{"formula": "La3YO6", "sg": "Pm, No. 6", "xc": "DFT-r2SCAN", "remark": "doubtful: it includes the strain energy of another functional's geometry", "enthalpy of formation [eV atom⁻¹]": -3.77}
{"formula": "AgCu2Al", "sg": "P3m1, No. 156", "xc": "DFT-PBE", "enthalpy of formation [eV atom⁻¹]": -0.08}